Simulation summary

(011)-oriented monoclinic La2MoN4 surface (space group P21/c), N-terminated, with N and LaN beneath | r2SCAN meta-GGA | surface energy γ 1.08 J/m²
(001)-oriented tetragonal S8Zr21 surface (space group I4/m), S8Zr21-terminated, with S8Zr21 beneath | r2SCAN meta-GGA | surface energy γ 1.66 J/m²
(10-10)-oriented hexagonal AlC2Cr2Ti surface (space group P63/mmc), terminated by 0.5 Al (out of TiAl), with Cr (out of CrC), C (out of CrC), TiAl0.5 (out of TiAl) and CrC beneath | r2SCAN meta-GGA | surface energy γ 2.00 J/m²
(10-10)-oriented hexagonal NiP2Zr2 surface (space group P63/mmc), terminated by P (out of Zr2P), with 2 Zr (out of Zr2P) and Ni2P2 beneath | r2SCAN meta-GGA | surface energy γ 1.93 J/m²
(101)-oriented tetragonal Fe2Ge2Yb surface (space group I4/mmm), terminated by half a plane of Yb, with Fe beneath | r2SCAN meta-GGA | surface energy γ 1.46 J/m²
(100)-oriented monoclinic GeS3Si surface (space group P21/c), S-terminated, with Si beneath | r2SCAN+rVV10 | surface energy γ 0.15 J/m²
(110)-oriented double perovskite Ba2LuO6Sb surface, terminated by 2 O, with Ba2LuSbO2 beneath | r2SCAN meta-GGA | surface energy γ 1.65 J/m²
(001)-oriented monoclinic Cu2Na2S4Zr surface (space group C2/m), Na-terminated, with S beneath | r2SCAN meta-GGA | surface energy γ 0.34 J/m²
antiperovskite Sc3AlC (space group Pm-3m), (111) surface, ending in half a plane of C over Sc3Al | r2SCAN meta-GGA | surface energy γ 2.20 J/m²
(10-11)-oriented trigonal SSe2Sr3 surface (space group P-3m1), terminated by half a plane of S, with Sr beneath | r2SCAN+rVV10 | surface energy γ 0.81 J/m²
(100)-oriented cubic Ir2O7Y2 surface (space group Fd-3m), terminated by half a plane of Y2Ir2, with O beneath | r2SCAN meta-GGA | surface energy γ 2.28 J/m²
Cr2ZrTaO8 (space group Cmmm), (010) surface, ending in 2 O over Cr2ZrTaO4 | r2SCAN meta-GGA | surface energy γ 0.89 J/m²
(001)-oriented tetragonal ClLaO surface (space group P4/nmm), Cl-terminated, with La beneath | r2SCAN meta-GGA | surface energy γ 0.24 J/m²
(100)-oriented orthorhombic GePtY surface (space group Pnma), terminated by half a plane of Y, with Ge, Pt, Pt, Ge and 2 Y beneath | r2SCAN meta-GGA | surface energy γ 1.53 J/m²
(110)-oriented cubic GeHf surface (space group Fm-3m), GeHf-terminated, with GeHf beneath | r2SCAN meta-GGA | surface energy γ 2.02 J/m²
(010)-oriented monoclinic AsMgPSi surface (space group Cc), As-terminated, with Mg beneath | r2SCAN meta-GGA | surface energy γ 0.82 J/m²
(10-11)-oriented trigonal Al2EuGe2 surface (space group P-3m1), Al-terminated, with Ge beneath | r2SCAN meta-GGA | surface energy γ 0.67 J/m²
ceria (CeO2), (110) surface, CeO2-terminated, with CeO2 beneath | r2SCAN meta-GGA | surface energy γ 1.23 J/m² [lab value: CeO2 (Fm-3m): mean surface energy = 0.86 J/m² (surface enthalpy, hydrated surface, averaged over facets, calorimetry on nanoparticles)]
(111)-oriented Cu3Au-type Pt3Ti surface, Pt3Ti-terminated, with Pt3Ti beneath | r2SCAN meta-GGA | surface energy γ 1.84 J/m²
(110)-oriented C16 FeZr2 surface, terminated by half a plane of Zr, with Zr beneath | r2SCAN meta-GGA | surface energy γ 1.81 J/m²
(0001)-oriented trigonal BaP2Pd2Sr surface (space group P-3m1), terminated by half a plane of Ba, with PdP beneath | r2SCAN meta-GGA | surface energy γ 1.03 J/m²
(20-1)-oriented monoclinic Co2Nb4PdSe12 surface (space group C2/m), Se-terminated, with Se and Se beneath | r2SCAN+rVV10 | surface energy γ 0.19 J/m²
Zr2Co2In (space group P4/mbm), (110) surface, ending in half a plane of In over Zr | r2SCAN meta-GGA | surface energy γ 1.87 J/m²
(010)-oriented orthorhombic Ba3GaSb3 surface (space group Pnma), terminated by 2 Ba, with 2 Sb beneath | r2SCAN+rVV10 | surface energy γ 0.43 J/m²
(100)-oriented orthorhombic O4SrTm2 surface (space group Pnma), terminated by half a plane of Sr, with O beneath | r2SCAN meta-GGA | surface energy γ 1.26 J/m²
(100)-oriented tetragonal AgLa3 surface (space group P4/mmm), terminated by half a plane of La, with LaAg beneath | r2SCAN meta-GGA | surface energy γ 0.87 J/m²
Cu3Nb2O8 (space group P-1), (001) surface, ending in half a plane of Cu over O | r2SCAN meta-GGA | surface energy γ 0.77 J/m²
(10-10)-oriented trigonal B12H12Sr surface (space group P31c), H-terminated, with half a plane of H, BH and BH beneath | r2SCAN meta-GGA | surface energy γ 0.16 J/m²
(001)-oriented orthorhombic PdSn4 surface (space group Ccce), terminated by 2 Sn, with Pd beneath | r2SCAN meta-GGA | surface energy γ 0.65 J/m²
Co2B (space group I4/mcm), (101) surface, ending in Co over B | r2SCAN meta-GGA | surface energy γ 2.79 J/m²
(101)-oriented tetragonal FSSm surface (space group P4/nmm), S-terminated, with F beneath | r2SCAN meta-GGA | surface energy γ 1.04 J/m²
(001)-oriented orthorhombic AlAuSm surface (space group Pnma), Al-terminated, with Au beneath | r2SCAN meta-GGA | surface energy γ 1.49 J/m²